DFT results

## Hf$_2$Ag in Cmmm
PET-OMat-S (machine-learned potential) results
E$_{form}$: 0.10 eV/atom

## zinc sulphide (ZnS) in P6$_3$/mmc
DFT-LDA results
E$_{form}$: -0.67 eV/atom
experiment: ZnS (sphalerite, F-43m): formation enthalpy -202.9 kJ/mol (298 K)

## Ta2Ga3 in P4/m
DFT (PBEsol) results
E$_{form}$: -0.19 eV/atom

## CoAgSi2As2 in R3m
DFT (PBE) results
remark: doubtful: it includes the strain energy of another functional's geometry
E$_{form}$: 0.12 eV/atom